[HSE06 + spin-orbit coupling] shirokshinite (K0.5Na0.5MgSi2O5F), mobile electrons: Seebeck coefficient at 300 K (doping 1e+18 per cm³) = -404 μV/K, Seebeck coefficient at 300 K (doping 1e+19 per cm³) = -213 μV/K, Seebeck coefficient at 300 K (doping 1e+20 per cm³) = -68 μV/K
[r²SCAN + spin-orbit coupling] LaBiO3 (R-3, no. 148), mobile electrons: Seebeck coefficient at 300 K (doping 1e+18 per cm³) = -503 μV/K, Seebeck coefficient at 300 K (doping 1e+19 per cm³) = -307 μV/K, Seebeck coefficient at 300 K (doping 1e+20 per cm³) = -134 μV/K, Seebeck coefficient at 300 K (doping 1e+21 per cm³) = -70 μV/K
[HSE06 + spin-orbit coupling] Cu2MgSiSe4 (Pmn21, no. 31), mobile electrons: Seebeck coefficient at 300 K (doping 1e+18 per cm³) = -276 μV/K, Seebeck coefficient at 300 K (doping 1e+19 per cm³) = -109 μV/K, Seebeck coefficient at 300 K (doping 1e+20 per cm³) = -39 μV/K
[HSE06 + spin-orbit coupling] Na3RhH6 (Pnma, no. 62), mobile electrons: Seebeck coefficient at 300 K (doping 1e+18 per cm³) = -500 μV/K, Seebeck coefficient at 300 K (doping 1e+19 per cm³) = -304 μV/K, Seebeck coefficient at 300 K (doping 1e+20 per cm³) = -128 μV/K, Seebeck coefficient at 300 K (doping 1e+21 per cm³) = -36 μV/K
[r²SCAN + spin-orbit coupling] SrSnS2 (P21/c, no. 14), mobile electrons: Seebeck coefficient at 300 K (doping 1e+18 per cm³) = -463 μV/K, Seebeck coefficient at 300 K (doping 1e+19 per cm³) = -270 μV/K, Seebeck coefficient at 300 K (doping 1e+20 per cm³) = -113 μV/K, Seebeck coefficient at 300 K (doping 1e+21 per cm³) = -30 μV/K
[HSE06 + spin-orbit coupling] niobia (Nb2O5) (P21/m, no. 11), mobile electrons: Seebeck coefficient at 300 K (doping 1e+18 per cm³) = -605 μV/K, Seebeck coefficient at 300 K (doping 1e+19 per cm³) = -407 μV/K, Seebeck coefficient at 300 K (doping 1e+20 per cm³) = -214 μV/K, Seebeck coefficient at 300 K (doping 1e+21 per cm³) = -61 μV/K
[HSE06 + spin-orbit coupling] La2Si4CN6 (Pnma, no. 62), hole transport: Seebeck coefficient at 300 K (doping 1e+18 per cm³) = 552 μV/K, Seebeck coefficient at 300 K (doping 1e+19 per cm³) = 355 μV/K, Seebeck coefficient at 300 K (doping 1e+20 per cm³) = 168 μV/K, Seebeck coefficient at 300 K (doping 1e+21 per cm³) = 48 μV/K
[HSE06 + spin-orbit coupling] Hf(CN2)2 (Pbcn), electrons: Seebeck coefficient at 300 K (doping 1e+18 per cm³) = -509 μV/K, Seebeck coefficient at 300 K (doping 1e+19 per cm³) = -314 μV/K, Seebeck coefficient at 300 K (doping 1e+20 per cm³) = -143 μV/K, Seebeck coefficient at 300 K (doping 1e+21 per cm³) = -77 μV/K